Computed values

CH2C(O)CH2O* → CH2C(O)CHO* + H* on Cu(111); harmonic transition-state theory on r2SCAN+rVV10//rev-vdW-DF2 (remark: the same calculation in rev-vdW-DF2 missed its lab check on barriers); log10 of the forward rate constant in s⁻¹ (200 °C) 3.7; log10 of the forward rate constant in s⁻¹ (300 °C) 5.4; log10 of the forward rate constant in s⁻¹ (400 °C) 6.6; log10 of the backward rate constant in s⁻¹ (300 °C, per site at unit coverages) 7.9
titanium disilicide (space group Fddd, #70), Br bound to the Si vacancy, 5 Ti and 9 Si around the Br atom, energy to form the vacancy counted, Br2 gas as the Br source, removed Si placed in a pure Si reservoir; r2SCAN+rVV10 on rescaled r2SCAN geometries (remark: not checked against measurements); solution energy (without zero-point energy) 1.48 eV; solution energy (with zero-point energy from r2SCAN) 1.51 eV
B4-type AlN with 8.33% of its cation sites occupied by B, columnar dopant ordering along the c axis, unstrained Al44B4N48 supercell; LDA; longitudinal sound speed along c at open circuit 11.07 km/s
clean Si(001)-2×1 at an in-plane strain of +1.5%, reaction N (adatom) + Si (top layer) → N (top layer) + Si (adatom) (an adatom's exchange into the top layer), in-plane supercell area 2.44 nm²; transition-state theory on rev-vdW-DF2//r2SCAN+rVV10 (remark: not checked against measurements; its electronic state is in doubt); log10 of the rate constant of crossing the barrier in s⁻¹ (400 °C) 5.0; log10 of the rate constant of crossing the barrier in s⁻¹ (600 °C) 6.9; log10 of the rate constant of crossing the barrier in s⁻¹ (800 °C) 8.0; log10 of the rate constant of crossing the barrier in s⁻¹ (1000 °C) 8.8
surface step Al(CH3)2* + TaI5* → Al(CH3)2I* + TaI4* on the aluminum-terminated (110) face of Al3Ta; harmonic transition-state theory on optB88-vdW//rev-vdW-DF2 (remark: the same calculation in rev-vdW-DF2 missed its lab check on barriers; further bonds break past the saddle); log10 of the backward rate constant in s⁻¹ (300 °C, per site at unit coverages) -0.1
La interstitial in amorphous SiBCN with an H content of 8%, total charge +1, sample mean over the set of cells; PBEsol on r2SCAN geometries (remark: not checked against measurements; the glass is a bond-switching model; the guest binds to a flaw of the glass in some cells; a lower path may be missing); barrier to migrate 10 Å from its lowest site 3.20 eV
monoclinic HfO2, Tc-for-Hf substitution, μ_tot(q = +3) = 0 μB, μ_tot(q = +2) = 1 μB; DD-r2SCAN; mass-weighted displacement ΔQ between the charge states (+3/+2) 2.24 amu^½ Å; largest displacement of an atom between the charge states (+3/+2) 0.15 Å
hydrogen-covered silicon (110) surface, neutral S atom on Si's site, in-plane supercell area 1.25 nm²; HSE06-D3(BJ)//r2SCAN+rVV10 (remark: r2SCAN+rVV10 missed its lab check; its electronic state is in doubt); segregation energy from the sixth atomic layer to the top atomic layer, with that site's H gone to the gas as ½ H2 (negative if favourable) -1.34 eV
lone manganese (Mn) atom on free-standing pristine graphene, lattice stretched 6% in both in-plane directions, at its adsorption site; r2SCAN+rVV10 (remark: the spin state depends on the k-mesh); Hirshfeld moment of Mn 5.53 μB; net spin moment 5.02 μB
amorphous InGaZnO4 generated with a cooling rate of 3 K/ps, O atom (bonded to 1 In, 1 Ga and 1 Zn; 3.64 Å from the defect) at interstitial H (charge +1; as a hydroxyl; nearest metals Ga at 2.3 Å, Ga at 2.4 Å, In at 2.6 Å, Ga at 3.0 Å and Ga at 3.0 Å); LAK on r2SCAN geometries (remark: such values missed their lab check; a learned potential made the glass); quadrupole coupling C_Q of ¹⁷O 5.36 MHz
gas-phase ion-pair dissociation e⁻ + ScF2 → ScF⁺ + F⁻ + e⁻; B2GP-PLYP-D3(BJ)//ωB97X-D3(BJ) (remark: not checked against measurements); thermochemical threshold energy at 0 K 9.71 eV
bare RuAl(110), surface Al atom (bonded to 6 Ru and 4 Al; level with the surface's top heavy atom; one of 8 alike); RPBE ΔSCF on r2SCAN+rVV10 geometries (remark: its lab check passed, but had no case like this; its calibration, in a metal, may not carry over); core-level Al 2p3/2 binding energy (from the Fermi level, calibrated to one measured line) 71.81 eV
reaction of HF with GeH(GeH3)(SiH3)–SiH3 (model compound for SiGe) that cleaves the Ge–Si linkage in aqueous solution, 3 additional explicit water molecules, 1 M etchant, direct pathway without adduct formation; LC-ωPBE-D3(BJ)/SMD//B3LYP-D4 (remark: this method missed its lab check; the change with temperature is unreliable; ωB97M-V's barriers for Ge and SiGe are far above those from measured etch rates); log10 of the Eyring rate per bond in s⁻¹ (80 °C, 1 mol/L of etchant) -15.8
gaseous benzotriazole, C atom (bonded to H and 2 C; C-C 1.38 to 1.39 Å), gas phase, single molecule; PBEsol ΔSCF on r2SCAN+rVV10 geometries; core-level C 1s binding energy (from the vacuum level, calibrated to one measured line) 290.85 eV; core-level C 1s binding-energy shift (relative to C bonded to 4 H in gaseous CH4) 0.01 eV
LuPdGa (space group Pnma, #62), r2SCAN-relaxed structure, b < a < c; LAK; mean Fermi velocity 5.59 ×10⁵ m/s
organosilica glass (SiCOH) with Si:CH3 = 3:2 (model composition Si27C18O45H54), one H2O molecule, in the limiting constriction of one cell, whose centre lies 2.19 Å from the nearest atom of the undistorted network, shortest contact 2.23 Å for H···H; transition-state theory on r2SCAN+rVV10 (remark: not checked against measurements; the glass is a bond-switching model; a lower path may be missing; the top is approximate, as no saddle converged; uncertain by an order of magnitude or more; a real film may be far more permeable); log10 of the permeability in mol/(m s Pa) (that cell's, dilute gas, 200 °C) -11.4; log10 of the permeability in mol/(m s Pa) (that cell's, dilute gas, 400 °C) -11.8
amorphous SiO2 with a methylated surface, used as a model of SiOCH, having 2.8 Si-CH3 and 1.4 OH per square nanometer, reaction [C2H3O2]* + Ru(cymene)(chd) → [C2H3O2]Ru(cymene)* + chd (Ru(cymene)(chd) = (1,3-cyclohexadiene)(p-cymene)ruthenium) at a full inhibitor layer of acetic acid (bound by AcOH + OH* → C2H3O2* + H2O; 0.7 per nm²), 1.45 nm² supercell, gas pressure 10 Pa; transition-state theory on ωB97M-V//r2SCAN+rVV10 (remark: not checked against measurements; from a constrained structure, not a true saddle; one patch of a glass that a learned potential made; the constraint may raise the top; the slab may have a lower form; the true top may be higher; with estimated vibrations); log10 of the rate constant of the reaction from the adsorbed state in s⁻¹ (250 °C) -21.9
Pca2_1 Hf0.5Zr0.5O2(111) ferroelectric capacitor with V(111) electrodes under short-circuit boundary conditions, sharp-interface monodomain model, 6 cation planes, ordered alloy supercell, V (bcc, Im-3m) strained to the film's in-plane cell, cubic fluorite reference for P; r2SCAN+rVV10 (remark: not checked against measurements); mean out-of-plane polar cation-anion offset in the bulk 0.17 Å
gas-phase reaction NbO(OtBu)3 → NbO(OH)(OtBu)2 + Me2C=CH2; transition-state theory on ωB97M(2)//PBE0-D3(BJ) (remark: not checked against measurements); log10 of the high-pressure rate constant in s⁻¹ (200 °C) -10.1; log10 of the high-pressure rate constant in s⁻¹ (300 °C) -5.8; log10 of the high-pressure rate constant in s⁻¹ (400 °C) -2.7
the reaction MoO2Cl2* → MoO2Cl* + Cl* on Si-terminated tetragonal MoSi2(112) precovered with 16.9 Si per nm², 1.24 nm² cell; r2SCAN+rVV10//rev-vdW-DF2 (remark: the same calculation in rev-vdW-DF2 missed its lab check on clean surfaces' barriers; the layer has a lower arrangement that the search missed; the surface itself rearranges; counts from the reactant's rearranged layer); energy of the transition state relative to the gas-phase reactant -2.42 eV; energy of the transition state less that on the clean surface, both relative to the gas 0.84 eV
wurtzite-type Al0.67Sc0.33N(0001) capacitor with Rh-terminated RhAl(001) electrodes at zero bias, 8 cation planes thick, ordered alloy with zigzag chains of the rarer cation, CsCl-type RhAl strained to fit the film, abrupt single-domain model, planes counted from the interface that the polarization points away from; r2SCAN+rVV10 (remark: not checked against measurements; the electrode is strained by up to 5.3%); mean cation Bader charge in cation plane 7 2.22 e; mean cation Bader charge in cation plane 8 2.14 e
gas-phase dissociative ionization e⁻ + InMe2Cl → InMe2⁺ + Cl + 2 e⁻; r2SCAN-D4//ωB97X-D3(BJ) (remark: not checked against measurements); thermochemical threshold energy at 0 K 10.19 eV
isolated neutral In–Os atom pair, lowest electronic state located, positive if the negative end points away from Os; scalar-relativistic r2SCAN; dipole moment (0.4 Å apart) 0.71 D; dipole moment (0.45 Å apart) 2.06 D; dipole moment (0.5 Å apart) 1.60 D; dipole moment (0.6 Å apart) 2.43 D; dipole moment (0.7 Å apart) 2.03 D; dipole moment (0.8 Å apart) 1.97 D
gas-phase reaction ZrI4 + H2O → ZrI3(OH) + HI; PBE0-D3(BJ) (remark: not checked against measurements); reaction enthalpy at 298 K 10.3 kJ/mol; reaction entropy at 298 K and 1 bar 25 J/(mol K)
reaction of H3O⁺(aq) with the GeO2 model cluster GeCl2(OH)-OGeH3 that hydrolyzes the Ge–O bond, with 3 extra explicit water molecules and 1 M etchant, via an associative route; r2SCAN-D4/SMD//B3LYP-D4 (remark: this method missed its lab check); Gibbs energy barrier at 25 °C (largest rise from the reactants or any minimum reached first) 55.0 kJ/mol; log10 of the Eyring rate per bond in s⁻¹ (25 °C, 1 mol/L of etchant) 3.2
the gas-phase dissociative electron attachment e⁻ + SbCl2(NCO) → SbCl2 + NCO⁻; B2GP-PLYP-D3(BJ)//ωB97X-D3(BJ) (remark: not checked against measurements); thermochemical threshold energy at 0 K -0.13 eV
clean W(110), surface W atom (bonded to 10 W, and to C and O of the adsorbate; 0.1 Å above the adsorbate-free surface's top heavy atom; one of 3 alike) beside the adsorbed product of the step Ru(dmbd)(CO)3 → Ru(dmbd)(CO)2* + CO* (dmbd = 2,3-dimethylbutadiene), adsorbed at a surface density of 0.88 × 10¹⁴ per cm²; r2SCAN+rVV10 (remark: the product may have lower forms); shortest bond length W-W 2.72 Å; longest bond length W-W 3.14 Å; bond length W-C (to the adsorbate) 2.22 Å; bond length W-O (to the adsorbate) 2.27 Å
MoF6 on unpassivated, bare Ru(0001), coverage 0.99 × 10¹⁴ cm⁻², molecular state; r2SCAN+rVV10 (remark: at best metastable, as a reacted form is lower in r2SCAN+rVV10); net Bader charge on the adsorbate -1.46 e; work function change on adsorption 0.99 eV
α-aluminium trifluoride, Ni incorporated on the Al sublattice (Ni(Al)); r2SCAN with HSE06 band edges (remark: this method missed its lab check on levels); zero phonon line (electron capture at charge 0) 6.65 eV; relaxation energy (electron capture at charge 0) 1.25 eV; mean phonon energy (electron capture at charge 0) 86 meV; lower bound on the Huang Rhys factor (electron capture at charge 0) 14.5; classical barrier to nonradiative capture (electron capture at charge 0) 5.85 eV; emission width at 300 K (electron capture at charge 0) 0.80 eV
the gas-phase addition MoO2Br2 + NH3 → Mo(NH2O)(OH)Br2; PW6B95-D3(BJ)//ωB97X-D3(BJ) (remark: not checked against measurements); reaction enthalpy at 298 K 178.9 kJ/mol
tungsten monocarbide (space group P-6m2, #187), free-standing [0001] nanowire (d = 1.06 nm), 24 atoms per unit cell, composition W12C12, T = 300 K, transport along the wire axis; r²SCAN (remark: not checked against measurements; magnetic here, unlike the bulk, perhaps spuriously; functionals differ widely on its moments); ballistic conductance (Fermi level shifted by -0.2 eV) 4.24 G₀; ballistic conductance (Fermi level shifted by -0.1 eV) 4.57 G₀; ballistic conductance (Fermi level shifted by +0.1 eV) 8.75 G₀; ballistic conductance (Fermi level shifted by +0.2 eV) 8.83 G₀
3C-carborundum (space group F-43m, #216), vacancy–vacancy complex (V(C)–V(C)), 3C polytype, charge +1, spin 1/2, about Cs symmetry, nucleus: C with 4 Si at 1.87 to 1.90 Å, 1.87 Å from the atom with the most spin, mean of 2 alike, the lower in isotropic coupling's size of 2 such; r2SCAN on HSE06 geometries; net spin on the atom (in its Voronoi cell) 0.020 electrons